Simulation summary

AlCrN2Ti4 (space group P-6m2), +1% uniaxial deformation along [0001], cell otherwise fixed; MACE-MPA-0 (machine-learned potential); energy relative to the unstrained cell 1.099 meV/atom; uniaxial stress, positive in tension 2.716 GPa
1T-S2Sn; PBE0@PBE; theoretical smallest direct gap 3.450 eV; vs measured: smallest direct gap = 2.88 eV (CdI2 type, single crystal, forbidden direct transitions, optical absorption)
Cs4SnS4 (space group P-43m), +1.5% uniaxial strain along [110], other dimensions held; PET-MAD-S 1.6 (machine-learned potential); energy relative to the unstrained cell 0.601 meV/atom; uniaxial stress, positive in tension 0.355 GPa
GaN4Sc2Y (space group Imm2); PBEsol; density 5.380 g/cm³; mean distance to the nearest neighbour 2.136 Å; lattice constant a 4.576 Å; lattice constant b 4.604 Å; lattice constant c 17.85 Å; mean distance from the Y site to its 6 nearest neighbours 2.321 Å
Mg5Zn3S8 (space group R3m), at 5 GPa; PBE; volume 16.6 Å³/atom
CoCu2Ti (space group P4mm), +1.5% isotropic strain within the (001) plane; EAM (force field) (remark: doubtful: it relaxed to a cell whose proportions differ from the given one's by over 8%); energy relative to the unstrained cell 1.263 meV/atom; mean in-plane stress, positive in tension 1.043 GPa
BaIn2P2 (space group P63/mmc); RPBE; bulk modulus 43 GPa
AlGa2N3 (space group P3m1), [1-100]–[0001] shear strain: +2.25%; PBE; mean distance to the nearest neighbour 1.929 Å; shortest distance from Ga to its first shell of neighbours 1.951 Å; longest distance from Ga to its first shell of neighbours 1.983 Å
CrO6W (space group Cmm2); PET-OMat-S (machine-learned potential); highest zone-centre vibration of the computed cell 953.5 cm⁻¹
ferroelectric LiTaO3 (space group R3c), -2.4% biaxial strain in the (0001) plane; PBE; lowest optical phonon at the zone centre (negative if imaginary) 142.7 cm⁻¹; mean electronic relative permittivity 5.084; long-wavelength refractive index (mean over directions) 2.255; birefringence (extraordinary less ordinary index) 0.055; vs measured: unstrained LiTaO3 (R3c): electronic permittivity = 4.497 (single crystal, in the basal plane, 300 K, polarized infrared reflectivity), size of the birefringence = 0.002 (stoichiometric, negative sign); unstrained LiTaO3 (trigonal, R3c): refractive index = 2.176 (at 633 nm)
Au2CdFeZn4 (space group R-3m); PET-OMat-S (machine-learned potential); elastic constant C11 148.4 GPa; elastic constant C12 85.05 GPa; elastic constant C13 66.81 GPa; elastic constant C33 114.1 GPa; elastic constant C44 9.92 GPa
Cd2HgS2Se (space group Imm2); PBEsol; volume 26.1 Å³/atom